Simulation summary

Within r²SCAN+rVV10, the reaction H2O(g) → OH* + H* (dissociative adsorption) at the two atoms of one dimer (bare C and bare C) on otherwise H-covered diamond(001)-2×1 (1.01 nm² cell) is found to have a q<sub>B</sub>(reacting O, TS) of -1.07 e and a q<sub>B</sub>(reacting H, TS) of 0.55 e.
The reaction O-H* + V(NMe2)4 → O-V(NMe2)3* + HNMe2 (first ligand exchange) on hydroxylated monoclinic-phase HfO<sub>2</sub> (-111), OH site density 2.3 per nm² terminal plus 2.3 per nm² bridging (in-plane supercell area 1.31 nm²) was studied in r²SCAN+rVV10, where its q<sub>B</sub>(reacting O, TS) equals -1.32 e, its q<sub>B</sub>(reacting H, TS) equals 0.55 e, its q<sub>B</sub>(reacting V, TS) equals 1.88 e and its q<sub>B</sub>(reacting N, TS) equals -1.19 e.
The etch step CF3I(g) → CF3 (on 1 O) + I (on 1 Al), with the surface's O-Al and O-Al formed (CF3I breaking its C-I bond) on bare α-Al2O3(0001) (1.37 nm² cell) was studied in r²SCAN+rVV10 (remark: the saddle may be that of another motion; charges from the smooth valence density), where its AIM atomic charge of the reacting O at the TS geometry equals -1.59 e, its AIM atomic charge of the reacting Al at the TS geometry equals 2.44 e, its AIM atomic charge of the reacting C at the TS geometry equals 2.57 e and its AIM atomic charge of the reacting I at the TS geometry equals -0.73 e.